Relaxed structures from a DFT study of a Ga dangling bond (backed by three N) near the interface of Al2O3 on Al0.25Ga0.75N(0001)

They can include metastable forms and reference structures, such as a clean host or a free molecule. Learned potentials proposed many of the starting structures, and made any amorphous part.

A reaction's end (Al71Ga56H7N76O79), relaxed in HSE06:
289
Lattice="11.4785 0 0 -0.4415 11.47 0 -0.3357 -0.4538 23.5157" pbc="T T T"
N 3.491 0.889 0.022
N 5.574 3.18 0.048
N 2.527 4.002 0.121
N 10.944 4.795 0.119
N 7.838 5.496 0.073
N 0.799 10.092 0.069
N 0.353 1.685 0.203
N 8.72 2.398 0.153
N 4.706 6.29 0.214
N 6.916 8.593 0.191
N 6.531 0.164 0.322
N 1.728 7.083 0.284
N 10.035 7.845 0.327
N 3.942 9.326 0.261
N 9.112 10.923 0.33
Al 5.171 1.462 0.731
Ga 2.179 2.183 0.722
Ga 7.344 3.72 0.685
Ga 10.47 3.008 0.752
Ga 4.316 4.464 0.769
Ga 1.216 5.256 0.802
Ga 9.564 6.002 0.808
Ga 6.534 6.764 0.783
Ga 2.563 10.626 0.758
Ga 10.953 11.343 0.808
Al 8.279 0.72 0.879
Al 3.479 7.573 0.851
Ga 0.349 8.355 0.854
Ga 8.662 9.096 0.897
Al 5.66 9.837 0.862
N 5.16 1.401 2.675
N 2.141 2.178 2.698
N 10.503 2.977 2.706
N 7.387 3.734 2.688
N 4.303 4.498 2.728
N 6.511 6.807 2.738
N 3.386 7.567 2.736
N 5.649 9.899 2.749
N 2.539 10.676 2.72
N 8.231 0.69 2.76
N 1.227 5.31 2.756
N 9.601 6.022 2.764
N 0.381 8.316 2.795
N 8.714 9.099 2.815
N 10.937 11.379 2.752
Al 6.491 0.192 3.335
Al 3.429 0.94 3.33
Ga 8.723 2.484 3.35
Ga 5.627 3.203 3.314
Ga 2.536 3.984 3.34
Ga 4.74 6.291 3.349
Ga 3.855 9.374 3.341
Ga 0.353 1.706 3.35
Ga 10.937 4.756 3.376
Ga 7.82 5.512 3.353
Al 1.669 7.052 3.371
Ga 10.056 7.815 3.38
Ga 6.943 8.587 3.4
Ga 0.797 10.125 3.394
Ga 9.152 10.898 3.39
N 6.508 0.195 5.239
N 3.387 0.911 5.247
N 0.296 1.735 5.309
N 8.768 2.491 5.312
N 5.628 3.231 5.272
N 2.528 3.989 5.293
N 10.912 4.721 5.336
N 7.797 5.561 5.307
N 4.78 6.329 5.306
N 1.651 7.048 5.27
N 10.02 7.854 5.331
N 3.824 9.4 5.291
N 0.81 10.141 5.341
N 9.158 10.855 5.346
N 6.977 8.577 5.351
Ga 8.272 0.697 5.921
Ga 5.157 1.448 5.886
Ga 2.08 2.207 5.937
Al 10.49 2.974 5.939
Ga 7.397 3.752 5.904
Ga 4.303 4.522 5.883
Ga 1.208 5.267 5.943
Ga 9.591 6.042 5.914
Al 6.515 6.823 5.902
Ga 3.414 7.596 5.908
Ga 0.334 8.34 5.929
Al 8.721 9.102 5.928
Ga 5.617 9.88 5.898
Al 2.538 10.646 5.913
Ga 11.374 -0.066 5.958
N 5.134 1.473 7.836
N 4.249 4.519 7.824
N 6.515 6.834 7.789
N 8.739 9.125 7.829
N 5.567 9.891 7.843
N 2.555 10.627 7.813
N -0.075 -0.033 7.922
N 8.267 0.732 7.89
N 2.036 2.246 7.915
N 10.483 2.928 7.851
N 7.415 3.731 7.855
N 1.234 5.246 7.918
N 9.604 6.037 7.856
N 3.416 7.641 7.862
N 0.335 8.332 7.876
Al 8.729 2.494 8.44
Ga 5.608 3.262 8.426
Ga 4.742 6.32 8.407
Ga 6.944 8.643 8.431
Ga 6.465 0.209 8.461
Ga 3.371 0.942 8.496
Al 0.31 1.712 8.542
Al 2.552 3.988 8.47
Ga 10.892 4.742 8.498
Ga 7.824 5.553 8.453
Ga 1.664 7.07 8.501
Ga 10.045 7.817 8.5
Al 3.842 9.397 8.456
Ga 0.8 10.109 8.517
Ga 9.18 10.909 8.499
N 8.747 2.536 10.323
N 4.753 6.304 10.329
N 6.417 0.229 10.415
N 5.576 3.304 10.361
N 2.626 3.996 10.377
N 7.795 5.586 10.394
N 10.048 7.8 10.448
N 6.922 8.736 10.367
N 3.843 9.435 10.354
N 3.337 0.912 10.467
N 0.276 1.701 10.498
N 10.857 4.729 10.465
N 1.68 7.047 10.476
N 0.848 10.055 10.475
N 9.189 10.929 10.478
Ga 8.236 0.756 10.907
Ga 7.369 3.784 10.928
Ga 1.215 5.218 10.888
Ga 5.084 1.549 10.989
Al 4.347 4.589 10.976
Ga 6.487 6.901 10.951
Ga 3.48 7.623 10.962
Ga 8.729 9.131 11.006
Al 5.57 9.937 10.982
Ga 2.057 2.252 11.07
Al 10.43 2.971 11.056
Ga 0.331 8.274 11.149
Al 2.546 10.617 11.101
Ga -0.042 -0.18 11.165
Ga 9.523 6.042 11.156
O 4.645 4.779 12.747
O 1.151 4.978 12.713
O 6.592 7.392 12.714
O 5.332 9.967 12.733
N 7.955 1.024 12.773
O 4.752 2.011 12.839
O 7.253 3.587 12.757
O 3.872 7.533 12.765
O 9.056 9.001 12.833
H 6.949 0.966 12.892
O 10.364 3.011 12.862
O 2.601 10.784 12.893
O 1.867 2.418 12.994
O 9.007 6.166 12.982
O 0.224 7.838 13.037
O -0.141 10.596 12.957
H 8.305 0.202 13.249
H 10.385 0.306 13.248
H 10.208 1.033 13.241
Al 5.654 3.431 13.62
Al 8.151 7.673 13.554
Al 0.461 3.568 13.671
Al 5.322 8.337 13.693
Al 8.578 2.73 13.77
Al 3.976 6.091 13.779
Al 0.831 6.352 13.781
Al 4.152 10.785 13.868
Al 3.325 2.142 13.973
Al 10.589 9.139 13.972
Al 1.167 11.086 14.19
O -0.368 5.324 14.584
O 2.406 6.18 14.642
Al 9.323 5.685 14.741
O 4.16 3.496 14.846
O 6.978 8.576 14.759
O 5.605 0.395 14.862
O 5.103 6.805 14.897
O 4.245 9.33 14.872
O 3.175 0.629 14.962
O 6.715 2.879 15.036
O 8.991 3.957 14.977
O 9.625 7.602 14.98
O 0.517 0.74 15.127
O 8.771 1.383 15.065
O 0.761 9.59 15.133
O 9.477 10.2 15.131
Al 10.237 0.431 15.409
O 0.832 3.32 15.401
O 7.522 5.854 15.511
Al 7.071 1.089 15.558
Al 8.015 9.532 15.878
Al 6.518 7.235 15.997
Al 7.535 4.126 16.144
Al -0.124 4.723 16.324
Al 4.547 0.737 16.381
Al 2.361 6.337 16.416
O 7.229 10.942 16.494
Al 0.625 1.91 16.604
Al 4.356 3.841 16.584
Al 4.044 9.024 16.56
O 2.534 8.084 16.745
O 9.749 5.664 16.805
O 0.739 6.134 16.845
Al 1 9.077 16.789
Al 9.662 7.446 16.906
O 10.486 1.148 16.973
O 8.002 8.136 16.977
O 6.157 1.337 17.11
O 3.814 2.245 17.128
O 5.946 4.387 17.203
O 5.322 7.939 17.221
O 3.272 5.096 17.277
O 10.812 8.765 17.309
O 3.97 10.647 17.322
O -0.183 3.397 17.559
O 8.521 3.671 17.639
Al 7.167 0.27 17.994
Al 9.648 2.356 17.953
O 1.575 1.334 18.065
O 1.573 9.789 18.373
Al 9.088 5.216 18.545
O 8.505 1.102 18.663
Al 3.254 2.212 18.814
O 9.734 7.089 18.853
Al 5.073 7.571 18.942
Al 5.896 4.526 19.023
Al 10.292 9.202 18.982
Al 1.543 -0.106 19.136
O 5.909 10.69 19.142
O 2.112 3.592 19.227
Al 2.937 5.21 19.244
O 8.695 10.006 19.212
Al 4.097 10.549 19.242
O -0.611 10.905 19.231
O 4.659 5.904 19.282
O 3.747 8.714 19.279
Al 0.284 3.362 19.352
O 1.687 6.548 19.35
O 3.427 0.507 19.501
O 10.562 2.07 19.516
O 4.786 3.188 19.522
O 10.646 4.83 19.498
Al 1.948 8.347 19.535
Al 9.869 0.392 19.569
O 7.531 5.091 19.56
Al -0.186 6.559 19.694
Al 7.127 9.577 19.732
O 6.495 7.995 19.814
O 0.121 8.408 19.96
O 1.603 -0.361 21.038
O 6.708 1.998 21.225
O 0.55 3.535 21.23
O 3.051 5.038 21.175
O 3.989 10.51 21.215
O 9.286 0.517 21.293
O 3.407 2.201 21.433
Al 5.221 2.855 21.409
O 5.789 4.674 21.43
O 2.045 8.569 21.353
O 8.928 3.761 21.481
Al 7.584 5.033 21.507
O 10.806 6.277 21.458
O 7.249 9.65 21.501
Al 3.198 0.368 21.557
O 8.013 6.828 21.606
O 4.821 7.545 21.606
O 10.025 9.186 21.628
Al 0.475 9.508 21.635
Al 10.585 4.458 21.717
Al 8.327 2.03 21.77
Al 2.243 3.556 21.751
Al 6.62 7.978 21.761
Al 4.468 5.803 21.865
Al 3.666 8.905 21.911
Al 9.622 7.45 22.016
Al 8.75 10.386 22.026
H 0.008 1.21 22.7
H 6.219 -0.309 22.813
H 1.363 6.655 22.781
